Computed values

Formula	Symmetry	Case	Method	Remark	Result	experiment
MnCrAsF	P4/nmm	-	r2SCAN+rVV10	-	volume 14.3 Å³/atom	-
RuCuO3	R3c	-	DFT (r2SCAN)	-	volume 10.2 Å³/atom	-
molybdenum pentoxide (Mo2O5)	Cmmm	-	DFT (r2SCAN)	-	volume 13.1 Å³/atom	-
CoHfLaSi	P21/m	-	DFT (r2SCAN)	-	net magnetic moment 0.24 μB/atom	-
SrV2O5	Cccm	-	r2SCAN+U	-	lead of the best altermagnetic order over the best other -2.2 meV per magnetic atom	-
Ga4Fe3Ge3	Im-3m	double counting: fixed, bands: pbesol, kelvin: 600	PBEsol+DMFT at 600 K with a fixed double counting	-	magnetic ions' share of the states at the poorer edge of the gap by DMFT, taken as 0 if there is no gap or a wide band sets it 0.00 %	-
Cs3Sb2Br6Cl3	P-3m1	-	r2SCAN+rVV10	-	net magnetic moment 0.00 μB/atom	-
Bi2Mg9Te6	I213	(110) surface	r2SCAN+rVV10	may be polar	surface energy 0.40 J/m2	-
Cu4Mn3FeIn8O20	P-6m2	-	r2SCAN+U	-	density 6.24 g/cm³; energy above competing phases 20 meV/atom	-
ordered Mg0.4Cd0.6S	Imm2	-	r2SCAN+rVV10	-	bulk modulus 62 GPa	-
Be23Fe4B4	R-3m	-	DFT (r2SCAN)	the magnetic order is undecided	net magnetic moment 0.07 μB/atom	-
Ga2Fe4O9	C2/m	-	r2SCAN+U	-	gain of a spin spiral over the lowest collinear order 5.1 meV per magnetic atom	-
RuCrSr2O6	Cmc21	-	DFT (r2SCAN)	-	density 5.72 g/cm³; cohesive energy 5.44 eV/atom	-
SnBiBaF7	R-3	-	DFT (r2SCAN)	-	net magnetic moment 0.00 μB/atom	-
VSe2	P-3m1	-	DFT (LDA)	-	net magnetic moment 0.00 μB/atom	-
CaMnO4Se	C2	-	r2SCAN+U	-	largest atomic moment 3.99 μB; magnetisation 0.00 T; lead of parallel spins over the best other order -85 meV per magnetic atom	-
Rh4Fe3(14-50) surface	R-3	-	DFT (r2SCAN)	-	surface energy 2.17 J/m2	-
GaMn6Nb3Ge2	Immm	-	DFT (r2SCAN)	-	net magnetic moment 1.37 μB/atom	-
Al2CaC2	P-3m1	-	DFT (r2SCAN)	-	computed band gap 1.12 eV	-
vanadyl arsenate (VAsO5)	P1	(1-10) surface	DFT (r2SCAN)	-	surface energy 0.17 J/m2	-
Ti3MgN	Pm-3m	-	DFT (r2SCAN)	-	shear modulus 86 GPa; Young's modulus 216 GPa	-
α-magnesium sulfate(112) surface	-	-	r2SCAN+rVV10	-	ionization energy 8.34 eV	-
lead phosphate (Pb3(PO4)2)	C2/c	-	r2SCANh	-	formation energy -2.07 eV/atom	formation enthalpy = -620.3 kcal/mol, or -2.069 eV/atom (single crystal, 298 K)
NbInTe3	Pc	-	r2SCAN+rVV10	-	net magnetic moment 0.00 μB/atom	-
Mg3VN2Se2	Pc	-	r2SCAN+rVV10	-	density 3.99 g/cm³; energy above competing phases 82 meV/atom; cohesive energy 4.46 eV/atom; states at Fermi level 0.14 per eV per atom	-
Sn12Fe4LaCa3	Pm-3n	-	DFT (r2SCAN)	-	net magnetic moment 0.00 μB/atom	-
Cr2Y2S5	Pca21	-	r2SCAN+rVV10	-	largest atomic moment 3.42 μB; magnetisation 0.00 T; lead of parallel spins over the best other order -27 meV per magnetic atom	-
Zn2Co3Mg	R3m	-	DFT (r2SCAN)	-	density 6.95 g/cm³; energy above competing phases 93 meV/atom; cohesive energy 3.13 eV/atom; states at Fermi level 0.50 per eV per atom	-
RuY2O5	P21/c	-	r2SCAN+rVV10	-	largest atomic moment 1.15 μB; magnetisation 0.00 T; lead of parallel spins over the best other order -8 meV per magnetic atom	-
Al3VO6	R3	-	r2SCAN+U	-	volume 8.9 Å³/atom	-
BeB2O4	Cc	-	DFT (r2SCAN)	-	bulk modulus 250 GPa	-
Cu4O3	I41/amd	-	r2SCAN+rVV10	-	formation energy -0.66 eV/atom	-